| crystal | case | functional | minimum Cu–Al separation [angstrom] | minimum Cu–Ni separation [angstrom] | shortest copper-copper distance [angstrom] | Bader charge on the copper solute [e] | expansion normal to the boundary relative to the clean boundary [angstrom] |
|---|---|---|---|---|---|---|---|
| Cu-substituted Σ5 (310)[001] STGB (Al site) of CsCl-type NiAl | 3.86 solutes per nm² of boundary | r2SCAN | 2.36 | 2.44 | 2.86 | -0.44 | -0.10 |